DFT results

compound & symmetry & case & functional & remark & E$_{surf}$ [J/m^2] & experiment \\
\hline
MgCdZnO$_3$ & No. 44 & (100) face, 10.0 Å thick layer & DFT-PBEsol & - & 1.06 & - \\
PdNiSi$_2$ & No. 31 & (010) face, 10.7 Å thick layer & DFT-PBEsol & - & 1.93 & - \\
GeTiO$_4$ & No. 113 & (100) face, 9.1 Å thick layer & DFT-PBE & - & 0.61 & - \\
BaHgPb & C2/m & (001) surface, 18.3 Å film & DFT-PBE & doubtful: it includes the strain energy of another functional's geometry & 0.41 & - \\
ω-Ti & - & (10$\bar{1}$0) face, 9.0 Å thick layer & DFT-r2SCAN & - & 2.30 & Ti (phase not stated): mean surface energy 1.7 J/m² (high temperature, printed temperature unit doubtful) \\
Si2CGe & P3m1 & (11-20) surface, 8.6 Å film & PET-OMAD-S (machine-learned potential) & - & 0.43 & - \\
CuInF$_4$ & No. 12 & (100) face, 6.9 Å thick layer & PBE+U+D3(BJ) & doubtful & 1.02 & - \\
beta-Si$_3$N$_4$ & - & (0001) face, 7.3 Å thick layer & DFT (LDA) & doubtful: it includes the strain energy of another functional's geometry & 3.06 & Si3N4 (phase not stated): mean surface energy 1.8 J/m² (powder, clean, not oxidised) \\
NaCl-type KH & - & (110) face, 4.0 Å thick layer & vdW-DF-C09 & - & 0.40 & - \\
GaAlP$_2$ & No. 160 & (11$\bar{2}$0) face, 5.8 Å thick layer & DFT-PBEsol & - & 0.99 & - \\
HfTiO$_4$ & No. 18 & (010) face, 5.1 Å thick layer & MACE-MPA-0+D3(BJ) (machine-learned potential) & - & 1.27 & - \\
rocksalt ZrN & No. 225 & (001) face, 9.1 Å thick layer & SevenNet-0 (machine-learned potential) & - & 1.01 & - \\
WC & No. 63 & (001) face, 4.5 Å thick layer & PET-OMAD-S (machine-learned potential) & - & 3.57 & WC (P-6m2): mean surface energy 2.8 J/m² \\
CrSb2 & Pnnm & (010) surface, 10.3 Å film & SevenNet-0 (machine-learned potential) & not the ground state & 0.64 & - \\
TiTaC$_2$ & No. 166 & (11$\bar{2}$0) face, 9.3 Å thick layer & DFT-PBE & doubtful: it includes the strain energy of another functional's geometry & 3.69 & - \\
Li$_3$PSe$_4$ & No. 121 & (100) face, 11.9 Å thick layer & DFT-PBE & - & 0.33 & - \\